Simulation summary

one W atom on defect-free freestanding single-layer GaSe, at its deepest site by r2SCAN+rVV10 => out-of-plane distance from the centre plane of the sheet 0.00 Å, Bader partial charge of tungsten 0.13 e, Hirshfeld-partitioned spin magnetization on W 1.21 μB, spin moment of the whole cell (N↑ − N↓) 2 μB, r_min(W–Ga) 2.54 Å, r_min(W–Se) 2.89 Å
one K atom adsorbed on freestanding graphene with an SW defect, at the transition state for passing through by r2SCAN+rVV10 => out-of-plane distance from the centre plane of the sheet 0.05 Å, Bader partial charge of potassium 0.74 e, Hirshfeld-partitioned spin magnetization on K 0.01 μB, spin moment of the whole cell (N↑ − N↓) 1 μB, r_min(K–C) 2.18 Å, energy cost of deforming the sheet 9.86 eV
one Ag adatom on freestanding intact graphene with the in-plane lattice expanded by 4% biaxially, at the transition state for passing through by r2SCAN+rVV10 => out-of-plane distance from the centre plane of the sheet 0.51 Å, Bader partial charge of silver 0.58 e, Hirshfeld-partitioned spin magnetization on Ag 0.10 μB, spin moment of the whole cell (N↑ − N↓) 1 μB, r_min(Ag–C) 2.03 Å, energy cost of deforming the sheet 12.35 eV
lone Cu atom on free-standing graphene with a single C vacancy, strained by +4% biaxially, at the transition state for passing through by r2SCAN+rVV10 => out-of-plane distance from the centre plane of the sheet 0.00 Å, Bader partial charge of copper 0.63 e, Hirshfeld-partitioned spin magnetization on Cu 0.76 μB, spin moment of the whole cell (N↑ − N↓) 3 μB, r_min(Cu–C) 1.78 Å, energy cost of deforming the sheet 0.41 eV
one Zn atom on a free-standing 1H-MoSe2 monolayer with a top-bottom Se vacancy pair at the closest possible separation, at the transition state for passing through by r2SCAN+rVV10 => out-of-plane distance from the centre plane of the sheet 0.00 Å, Bader partial charge of zinc -0.16 e, Hirshfeld-partitioned spin magnetization on Zn 0.13 μB, spin moment of the whole cell (N↑ − N↓) 2 μB, r_min(Zn–Mo) 2.34 Å, energy cost of deforming the sheet 3.55 eV
one Ta atom on free-standing monolayer 1H-MoS2 with two neighbouring empty S columns, at its deepest site by r2SCAN+rVV10 (remark: a lower state that displaces an atom of the sheet isn't counted) => out-of-plane distance from the centre plane of the sheet 0.23 Å, Bader partial charge of tantalum 1.38 e, Hirshfeld-partitioned spin magnetization on Ta 0.01 μB, spin moment of the whole cell (N↑ − N↓) 1 μB, r_min(Ta–S) 2.43 Å, r_min(Ta–Mo) 2.47 Å
lone Pt atom on a free-standing 1H-MoS2 sheet, one layer thick, with Re substituting for one Mo, at the transition state for passing through by r2SCAN+rVV10 (remark: the top is a crossing of two electronic states) => out-of-plane distance from the centre plane of the sheet 0.15 Å, Bader partial charge of platinum 0.01 e, Hirshfeld-partitioned spin magnetization on Pt 0.13 μB, spin moment of the whole cell (N↑ − N↓) 1 μB, r_min(Pt–S) 2.26 Å, r_min(Pt–Re) 2.46 Å
single Zn atom on freestanding pristine monolayer TaS2 in the 1H phase, at the transition state for passing through by rev-vdW-DF2 => out-of-plane distance from the centre plane of the sheet 0.33 Å, Bader partial charge of zinc 0.58 e, Hirshfeld-partitioned spin magnetization on Zn 0.00 μB, spin moment of the whole cell (N↑ − N↓) 0 μB, r_min(Zn–S) 2.22 Å, r_min(Zn–Ta) 2.62 Å
one W atom on free-standing pristine monolayer 1H-WSe2, at 4% biaxial tension, at its deepest site by r2SCAN+rVV10 => out-of-plane distance from the centre plane of the sheet 0.00 Å, Bader partial charge of tungsten 0.97 e, Hirshfeld-partitioned spin magnetization on W 0.00 μB, spin moment of the whole cell (N↑ − N↓) 0 μB, r_min(W–Se) 2.53 Å, shortest W-W separation 2.61 Å
single S atom on freestanding graphene with a pore formed by removing one C₆ ring and replacing the 6 edge atoms with O, at the transition state for passing through by r2SCAN+rVV10 => out-of-plane distance from the sheet's midplane 0.01 Å, AIM atomic charge q(S) -0.02 e, magnetic moment in the PAW sphere of S 1.14 μB, shortest guest–sheet S–O distance 2.84 Å, largest shift in position of a sheet atom 0.02 Å, substrate deformation energy 0.01 eV
single Ni atom on free-standing monolayer 1H-WS2 with a single W vacancy, at the transition state for passing through by r2SCAN+rVV10 => out-of-plane distance from the centre plane of the sheet 0.00 Å, Bader partial charge of nickel 0.58 e, Hirshfeld-partitioned spin magnetization on Ni 0.00 μB, spin moment of the whole cell (N↑ − N↓) 0 μB, r_min(Ni–S) 2.21 Å, r_min(Ni–W) 2.74 Å
one Mn atom on a free-standing 1H-NbS2 monolayer with a top-bottom S vacancy pair at the closest possible separation, where it lands by rev-vdW-DF2 (remark: the same calculation in r2SCAN+rVV10 missed its lab check) => out-of-plane distance from the centre plane of the sheet 2.05 Å
defect-free freestanding 1H-MoS2 monolayer with one He atom on it, in its physisorption well by r2SCAN+rVV10 => out-of-plane distance from the sheet's midplane 4.80 Å, AIM atomic charge q(He) 0.00 e, shortest guest–sheet He–S distance 3.69 Å, largest shift in position of a sheet atom 0.00 Å, magnetic moment from the integrated net spin density 0.00 μB
single Li atom on freestanding pristine monolayer WS2 in the 1H phase, at the transition state for passing through by r2SCAN+rVV10 => out-of-plane distance from the centre plane of the sheet 0.00 Å, Bader partial charge of lithium 0.79 e, Hirshfeld-partitioned spin magnetization on Li 0.03 μB, spin moment of the whole cell (N↑ − N↓) 1 μB, r_min(Li–W) 2.16 Å, r_min(Li–S) 2.32 Å
single Cr atom on free-standing 1H-MoS2 monolayer with a double O_S substitution at one S column, where it lands by r2SCAN+rVV10 (remark: this method missed its lab check) => out-of-plane distance from the centre plane of the sheet 2.40 Å
one Co atom adsorbed on 2% biaxially tensile-strained free-standing pristine monolayer h-BN, where it lands by r2SCAN+rVV10 (remark: this method missed its lab check) => out-of-plane distance from the centre plane of the sheet 1.80 Å